Computed values

| Compound | System | Method | Remark | ⁷⁵As isotropic hfcc [MHz] | b(⁷⁵As) (anisotropic hf term, A∥ = a + 2b) [MHz] |
|---|---|---|---|---|---|
| zinc blende gallium arsenide | hydrogen at an interstitial site next to a gallium vacancy, charge -1, spin 1/2, about Cs symmetry, nucleus: As with 4 Ga at 2.45 to 2.47 Å, 4.15 Å from the atom with the most spin, mean of 2 alike | r2SCAN on HSE06 geometries | probably depends on the cell's size; the isotropic part lacks core polarization; in a test radical the isotropic part was over 25% off the all-electron value | 8.70 | 9.30 |